β-Si3N4(0001) surface bearing 6.0 NH2 and 6.0 NH per nm², with 5.3 HCl per nm² adsorbed, removal of one surface atom as SiCl4(g), 1.50 nm² cell
functional: HSE06//r²SCAN+rVV10
remark: not checked against measurements; an upper bound
ΔE_removal at the most favorable site found, with any ligands drawn from the surface: 6.06 eV

4H-SiC(0001)–H (one H per topmost Si) after Br substitution at 6.1 sites per nm², removal of one surface atom as CBr4(g), 0.98 nm² cell
functional: rev-vdW-DF2//r²SCAN+rVV10
remark: not checked against measurements; an upper bound; on the hexagonally stacked one of this polytype's two terraces
ΔE_removal at the most favorable site found, with any ligands drawn from the surface: 13.66 eV

Ir(111)-(2×2)-O (0.25 ML O in fcc hollows) with 23.6 F per nm² adsorbed, removal of one surface atom as IrF3(g), 1.02 nm² cell
functional: RPBE//r²SCAN+rVV10
remark: not checked against measurements; a rebuilt layer, which a real surface needn't reach; an upper bound
ΔE_removal at the most favorable site found, with any ligands drawn from the surface: 2.40 eV

Br/Rh(111) with 8.0 Br atoms nm⁻² adsorbed on the originally clean surface, removal of one surface atom as RhBr3(g), 0.75 nm² cell
functional: r²SCAN+rVV10
remark: not checked against measurements; an upper bound; r2SCAN+rVV10's magnetism here may be an artefact
ΔE_removal at the most favorable site found, with any ligands drawn from the surface: 5.40 eV

Ge(100)-(2×1) with each dimer capped by two H, one per atom, plus 18.8 adsorbed O per nm², removal of one surface atom as GeO(g), 1.28 nm² cell
functional: rev-vdW-DF2//r²SCAN+rVV10
remark: not checked against measurements; a rebuilt layer, which a real surface needn't reach; an upper bound
ΔE_removal at the most favorable site found, with any ligands drawn from the surface: 3.39 eV

H/Ag(111) with 27.8 H atoms nm⁻² adsorbed on the originally clean surface, removal of one surface atom as AgH(g), 0.86 nm² cell
functional: r²SCAN+rVV10
remark: not checked against measurements; a rebuilt layer, which a real surface needn't reach; an upper bound
ΔE_removal at the most favorable site found, with any ligands drawn from the surface: 3.41 eV

initially bare (100) surface of NbN after replacing 1.3 N per nm² with 3 Cl each, removal of one surface atom as NbCl(g), 0.78 nm² cell
functional: r²SCAN+rVV10
remark: not checked against measurements; an upper bound
ΔE_removal at the most favorable site found, with any ligands drawn from the surface: 7.94 eV

diamond(111), with one H on each top C atom, after adsorbing 2.3 O per nm², removal of one surface atom as CO(g), 0.88 nm² cell
functional: RPBE//r²SCAN+rVV10
remark: not checked against measurements; an upper bound
ΔE_removal at the most favorable site found, with any ligands drawn from the surface: 4.03 eV

fluorinated monoclinic ZrO2(001), with 7.5 bridging F per nm², after replacing 5.6 O per nm² by 2 F each, removal of one surface atom as ZrF4(g), 1.07 nm² cell
functional: HSE06//r²SCAN+rVV10
remark: not checked against measurements; an upper bound
ΔE_removal at the most favorable site found, with any ligands drawn from the surface: 1.96 eV

initially bare (10-10) surface of GaN after replacing 2.0 N per nm² with 3 Br each, removal of one surface atom as GaBr3(g), 0.99 nm² cell
functional: RPBE//r²SCAN+rVV10
remark: not checked against measurements; an upper bound
ΔE_removal at the most favorable site found, with any ligands drawn from the surface: 1.71 eV

initially bare Co(0001), after adsorbing 6.3 H per nm², removal of one surface atom as Co(g), 0.63 nm² cell
functional: r²SCAN+rVV10
remark: not checked against measurements; an upper bound
ΔE_removal at the most favorable site found, with any ligands drawn from the surface: 6.36 eV

initially clean Si(111)-(2×2) adatom–rest-atom surface after adsorption of 5.2 Cl atoms per nm², removal of one surface atom as SiCl2(g), 1.53 nm² cell
functional: r²SCAN+rVV10
remark: not checked against measurements; a rebuilt layer, which a real surface needn't reach; an upper bound
ΔE_removal at the most favorable site found, with any ligands drawn from the surface: 3.60 eV